Simulation summary

r²SCAN predicts that a Ga atom (with a share of the trapped electrons; neighbours O at 1.86, 1.89 and 1.92 Å; nearest metal In at 2.62 Å; 2.09 Å from the defect) at an O vacancy holding one H (charge -1; as H on metal; the missing O was bonded to 2 In, 1 Ga and 1 Zn; nearest metals Ga at 2.1 Å, In at 2.1 Å, Zn at 2.5 Å, In at 2.5 Å and In at 3.6 Å) in amorphous mixed oxide of indium, gallium and zinc in the atomic proportions 3:2:1 (remark: a learned potential made the glass; metals trap two of the electrons, and in HSE06 such forms are almost never as stable as charge +1; includes a lasting rearrangement of the glass) has an increase in s-electron count within the atomic sphere relative to the same atom without the defect of 0.08.

r²SCAN gives an In atom (with a share of the trapped electrons; neighbours O at 2.15, 2.22, 2.23 and 2.39 Å; nearest metal Zn at 2.69 Å; 3.71 Å from the defect) at an O vacancy (charge 0; the missing O was bonded to 3 In and 1 Zn; nearest metals In at 2.2 Å, In at 2.3 Å, Zn at 2.4 Å, Zn at 3.2 Å and Zn at 3.2 Å) in amorphous mixed oxide of indium, gallium and zinc in the atomic proportions 2:1:3 (remark: a learned potential made the glass; it may ionize in a larger cell; includes a lasting rearrangement of the glass) an increase in s-electron count within the atomic sphere relative to the same atom without the defect of 0.18.

r²SCAN gives an In atom (with a share of the trapped electrons; neighbours O at 2.05, 2.16, 2.40 and 2.50 Å; nearest metal In at 2.78 Å; 4.28 Å from the defect) at interstitial H (charge -1; as a hydroxyl; nearest metals Ga at 2.4 Å, Ga at 2.6 Å, In at 2.6 Å, Ga at 2.7 Å and In at 3.0 Å) in a-In-Ga-O (cation ratio In:Ga = 1:2) (remark: a learned potential made the glass; metals trap two of the electrons, and in HSE06 such forms are almost never as stable as charge +1) an increase in s-electron count within the atomic sphere relative to the same atom without the defect of 0.22.

r²SCAN predicts that an In atom (with a share of the trapped electrons; neighbours O at 2.15, 2.16 and 2.24 Å; nearest metal In at 2.85 Å; 2.09 Å from the defect) at an O vacancy holding one H (charge -1; as H on metal; the missing O was bonded to 3 In and 1 Zn; nearest metals In at 2.1 Å, In at 2.1 Å, Zn at 2.2 Å, In at 2.6 Å and Zn at 3.7 Å) in amorphous mixed oxide of indium, gallium and zinc in the atomic proportions 10:1:1 (remark: a learned potential made the glass; it may ionize in a larger cell; metals trap two of the electrons, and in HSE06 such forms are almost never as stable as charge +1) has an increase in s-electron count within the atomic sphere relative to the same atom without the defect of 0.20.

r²SCAN predicts that a Ga atom (with a share of the trapped electrons; neighbours O at 1.87, 1.88 and 1.94 Å; nearest metal Zn at 2.44 Å; 1.55 Å from the defect) at an O vacancy (charge 0; the missing O was bonded to 1 Ga and 3 Zn; nearest metals Ga at 1.5 Å, Zn at 1.6 Å, Zn at 2.7 Å, Zn at 2.8 Å and Zn at 3.1 Å) in a-Ga-Zn-O (cation ratio Ga:Zn = 1:5) (remark: a learned potential made the glass) has an increase in s-electron count within the atomic sphere relative to the same atom without the defect of 0.10.

r²SCAN predicts that an In atom (with a share of the trapped electrons; neighbours O at 2.16, 2.19, 2.20 and 2.30 Å; nearest metal In at 2.77 Å; 4.82 Å from the defect) at interstitial H (charge -1; as a hydroxyl; nearest metals In at 2.4 Å, In at 2.5 Å, In at 2.5 Å, In at 2.6 Å and Ga at 3.0 Å) in a-In-Ga-O (cation ratio In:Ga = 2:1) (remark: a learned potential made the glass; metals trap two of the electrons, and in HSE06 such forms are almost never as stable as charge +1; includes a lasting rearrangement of the glass) has an increase in s-electron count within the atomic sphere relative to the same atom without the defect of 0.13.

r²SCAN gives a Ga atom (with a share of the trapped electrons; neighbours O at 1.89, 1.93 and 1.95 Å; nearest metal Zn at 2.55 Å; 2.29 Å from the defect) at interstitial H (charge -1; as a hydroxyl; nearest metals Ga at 2.3 Å, Zn at 2.3 Å, Zn at 2.6 Å, Zn at 2.7 Å and Zn at 2.8 Å) in amorphous In-Ga-Zn oxide (In:Ga:Zn = 1:3:6) (remark: a learned potential made the glass; metals trap two of the electrons, and in HSE06 such forms are almost never as stable as charge +1) an increase in s-electron count within the atomic sphere relative to the same atom without the defect of 0.12.

r²SCAN gives an In atom (with a share of the trapped electrons; neighbours O at 2.20, 2.28, 2.29, 2.30 and 2.47 Å; nearest metal Zn at 2.68 Å; 2.16 Å from the defect) at an O vacancy holding one H (charge -1; as H on metal; the missing O was bonded to 1 In and 3 Zn; nearest metals Zn at 1.9 Å, Zn at 2.0 Å, Zn at 2.1 Å, In at 2.2 Å and Zn at 3.1 Å) in amorphous In-Zn oxide (In:Zn = 1:3) (remark: a learned potential made the glass; it may ionize in a larger cell; metals trap two of the electrons, and in HSE06 such forms are almost never as stable as charge +1) an increase in s-electron count within the atomic sphere relative to the same atom without the defect of 0.15.

r²SCAN gives an In atom (with a share of the trapped electrons; neighbours O at 2.20, 2.21, 2.28, 2.36 and 2.38 Å; nearest metal In at 2.85 Å; 2.12 Å from the defect) at an O vacancy holding one H (charge -1; as H on metal; the missing O was bonded to 2 In and 2 Zn; nearest metals In at 2.0 Å, Zn at 2.0 Å, In at 2.1 Å, Zn at 2.3 Å and Ga at 3.4 Å) in amorphous mixed oxide of indium, gallium and zinc in the atomic proportions 2:1:2 (remark: a learned potential made the glass; it may ionize in a larger cell; metals trap two of the electrons, and in HSE06 such forms are almost never as stable as charge +1) an increase in s-electron count within the atomic sphere relative to the same atom without the defect of 0.12.

r²SCAN gives a Ga atom (with a share of the trapped electrons; neighbours O at 1.89, 1.95 and 1.98 Å; nearest metal Ga at 2.64 Å; 1.38 Å from the defect) at an O vacancy (charge 0; the missing O was bonded to 3 Ga; nearest metals Ga at 1.4 Å, Ga at 1.5 Å, Ga at 2.8 Å, Ga at 3.4 Å and Ga at 3.6 Å) in a-Ga-Zn-O (cation ratio Ga:Zn = 2:1) (remark: a learned potential made the glass; includes a lasting rearrangement of the glass) an increase in s-electron count within the atomic sphere relative to the same atom without the defect of 0.11.

r²SCAN gives a Ga atom (with a share of the trapped electrons; neighbours O at 1.89, 1.91 and 1.93 Å; nearest metal Ga at 2.58 Å; 1.56 Å from the defect) at an O vacancy holding one H (charge -1; as H on metal; the missing O was bonded to 1 In and 2 Ga; nearest metals Ga at 1.6 Å, Ga at 1.6 Å, In at 2.3 Å, In at 3.4 Å and Ga at 3.6 Å) in amorphous In-Ga oxide (In:Ga = 1:1) (remark: a learned potential made the glass; metals trap two of the electrons, and in HSE06 such forms are almost never as stable as charge +1) an increase in s-electron count within the atomic sphere relative to the same atom without the defect of 0.07.

r²SCAN predicts that a Ga atom (with a share of the trapped electrons; neighbours O at 1.82 and 1.89 Å; nearest metal Ga at 2.43 Å; 1.2 Å from the defect) at an O vacancy (charge 0; the missing O was bonded to 2 Ga and 1 Zn; nearest metals Ga at 1.2 Å, Ga at 1.7 Å, Zn at 2.7 Å, Ga at 3.1 Å and Zn at 3.3 Å) in a-Ga-Zn-O (cation ratio Ga:Zn = 1:1) (remark: a learned potential made the glass) has an increase in s-electron count within the atomic sphere relative to the same atom without the defect of 0.20.

r²SCAN gives a Zn atom (with a share of the trapped electrons; neighbours O at 1.93, 2.01 and 2.09 Å; nearest metal In at 2.62 Å; 4.12 Å from the defect) at interstitial H (charge -1; as a hydroxyl; nearest metals Ga at 2.4 Å, In at 2.5 Å, Ga at 2.5 Å, Zn at 2.6 Å and Zn at 2.6 Å) in amorphous In-Ga-Zn oxide (In:Ga:Zn = 5:1:6) (remark: a learned potential made the glass; it may ionize in a larger cell; metals trap two of the electrons, and in HSE06 such forms are almost never as stable as charge +1; includes a lasting rearrangement of the glass) an increase in s-electron count within the atomic sphere relative to the same atom without the defect of 0.10.

r²SCAN gives an In atom (with a share of the trapped electrons; neighbours O at 2.09, 2.10, 2.12 and 2.22 Å; nearest metal In at 2.90 Å; 1.9 Å from the defect) at an O vacancy (charge 0; the missing O was bonded to 4 In; nearest metals In at 1.9 Å, In at 1.9 Å, In at 2.3 Å, In at 2.4 Å and In at 3.8 Å) in a-In-Zn-O (cation ratio In:Zn = 5:1) (remark: a learned potential made the glass; it may ionize in a larger cell) an increase in s-electron count within the atomic sphere relative to the same atom without the defect of 0.07.

r²SCAN predicts that a Ga atom (with a share of the trapped electrons; neighbours O at 1.91, 1.91 and 1.93 Å; nearest metal Zn at 2.56 Å; 1.54 Å from the defect) at an O vacancy (charge 0; the missing O was bonded to 1 Ga and 2 Zn; nearest metals Ga at 1.5 Å, Zn at 1.7 Å, Zn at 2.2 Å, Zn at 3.1 Å and Zn at 3.2 Å) in amorphous mixed oxide of indium, gallium and zinc in the atomic proportions 1:1:4 (remark: a learned potential made the glass) has an increase in s-electron count within the atomic sphere relative to the same atom without the defect of 0.10.

r²SCAN gives a Zn atom (with a share of the trapped electrons; neighbours O at 2.05, 2.08 and 2.13 Å; nearest metal Ga at 2.60 Å; 1.84 Å from the defect) at an O vacancy (charge 0; the missing O was bonded to 2 Ga and 1 Zn; nearest metals Ga at 1.3 Å, Zn at 1.8 Å, Ga at 2.4 Å, Ga at 2.9 Å and Zn at 3.5 Å) in a-Ga-Zn-O (cation ratio Ga:Zn = 5:1) (remark: a learned potential made the glass) an increase in s-electron count within the atomic sphere relative to the same atom without the defect of 0.05.